Simulation summary

Crystal  Space group  System  Theory  Remark  Result
monoclinic F4NaV  P21/c, No. 14  -  SOGGA  -  calculated largest energy gap near the Fermi level 1.168 eV; calculated HOMO-LUMO gap 0.000 eV
(110)-oriented orthorhombic AuIrLa3 surface  Cmcm, No. 63  11.9 Å thick  DFT (r2SCAN)  -  work function Φ 2.8 eV
tetragonal HgMgS2  I-42d, No. 122  arsenic-for-sulfur substitution (As_S), 1 out of 16  AM05  doubtful  net spin magnetic moment per cell 0.110 μ_B; maximum atom-resolved spin moment 0.051 μ_B
(110)-oriented tetragonal AgIn4La5 surface  P4/mmm, No. 123  5.2 Å thick  hybrid DFT (HSE06)  -  calculated E_gap 0.0 eV
cubic AlHfLiPt  F-43m, No. 216  neutral platinum vacancy (V_Pt), 32-atom supercell  DFT (LDA)  -  calculated largest energy gap near the Fermi level 0.810 eV; calculated HOMO-LUMO gap 0.810 eV
(110)-oriented tetragonal AgC2Rb surface  P4/mmm, No. 123  18.9 Å thick  MS-PBEl  doubtful: it includes the strain energy of another functional's geometry  specific surface energy 0.1 J m-2
monoclinic Co6FeNi2  C2/m, No. 12  -  DFT (r2SCAN)  -  density of states within about 0.4 eV of the Fermi energy 0.837 states/eV per atom; degree of spin polarisation around E_F -67.86 %; maximum atom-resolved spin moment 2.924 μ_B
(11-20)-oriented trigonal Ir2NiRu3 surface  P3m1, No. 156  8.1 Å thick  hybrid DFT (HSE06)  -  work function Φ 4.5 eV